{"formula": "CrPd2Se2", "sg": "Ibam", "xc": "DFT (r2SCAN)", "mean Bader basin volume V_Bader of Pd [Å^3]": 17.1, "mean Bader basin volume V_Bader of Cr [Å^3]": 10.4, "mean Bader basin volume V_Bader of Se [Å^3]": 20.3}
{"formula": "TiAlO3", "sg": "P1", "xc": "r2SCAN+U", "mean Bader basin volume V_Bader of Al [Å^3]": 3.2, "mean Bader basin volume V_Bader of Ti [Å^3]": 8.1, "mean Bader basin volume V_Bader of O [Å^3]": 12.3}
{"formula": "Ti2HfN3", "sg": "Immm", "xc": "DFT (r2SCAN)", "mean Bader basin volume V_Bader of Hf [Å^3]": 10.3, "mean Bader basin volume V_Bader of Ti [Å^3]": 8.1, "mean Bader basin volume V_Bader of N [Å^3]": 11.7}
{"formula": "BaCu2Sn2", "sg": "C2/m", "xc": "DFT (r2SCAN)", "mean Bader basin volume V_Bader of Ba [Å^3]": 28.0, "mean Bader basin volume V_Bader of Cu [Å^3]": 17.2, "mean Bader basin volume V_Bader of Sn [Å^3]": 30.0}
{"formula": "GeIrSe4", "sg": "C2/m", "xc": "r2SCAN+rVV10", "mean Bader basin volume V_Bader of Ge [Å^3]": 13.6, "mean Bader basin volume V_Bader of Ir [Å^3]": 16.8, "mean Bader basin volume V_Bader of Se [Å^3]": 25.0}
{"formula": "Pt5RhNi2", "sg": "Pbam", "xc": "DFT (r2SCAN)", "mean Bader basin volume V_Bader of Ni [Å^3]": 9.9, "mean Bader basin volume V_Bader of Rh [Å^3]": 13.7, "mean Bader basin volume V_Bader of Pt [Å^3]": 15.9}
{"formula": "Co11Tb3B4", "sg": "P6/mmm", "xc": "DFT (r2SCAN)", "mean Bader basin volume V_Bader of Tb [Å^3]": 15.0, "mean Bader basin volume V_Bader of Co [Å^3]": 12.2, "mean Bader basin volume V_Bader of B [Å^3]": 8.3}
{"formula": "C10H8N14Zn", "sg": "P-1", "xc": "r2SCAN+rVV10", "mean Bader basin volume V_Bader of Zn [Å^3]": 9.2, "mean Bader basin volume V_Bader of C [Å^3]": 10.6, "mean Bader basin volume V_Bader of N [Å^3]": 13.6, "mean Bader basin volume V_Bader of H [Å^3]": 5.7}
{"formula": "Zr2Pt3Ga5", "sg": "Cmc21", "xc": "DFT (r2SCAN)", "mean Bader basin volume V_Bader of Zr [Å^3]": 14.4, "mean Bader basin volume V_Bader of Pt [Å^3]": 23.3, "mean Bader basin volume V_Bader of Ga [Å^3]": 14.1}
{"formula": "Ga4Ti2Tm", "sg": "I4/mmm", "xc": "DFT (r2SCAN)", "mean Bader basin volume V_Bader of Tm [Å^3]": 16.1, "mean Bader basin volume V_Bader of Ti [Å^3]": 12.2, "mean Bader basin volume V_Bader of Ga [Å^3]": 20.3}
{"formula": "Li2CdP4O12", "sg": "Pnma", "xc": "DFT (r2SCAN)", "mean Bader basin volume V_Bader of Li [Å^3]": 3.5, "mean Bader basin volume V_Bader of Cd [Å^3]": 14.2, "mean Bader basin volume V_Bader of P [Å^3]": 2.9, "mean Bader basin volume V_Bader of O [Å^3]": 16.2}
{"formula": "Ba2Sr3Ga4", "sg": "P21/c", "xc": "DFT (r2SCAN)", "mean Bader basin volume V_Bader of Ba [Å^3]": 35.2, "mean Bader basin volume V_Bader of Sr [Å^3]": 24.5, "mean Bader basin volume V_Bader of Ga [Å^3]": 45.7}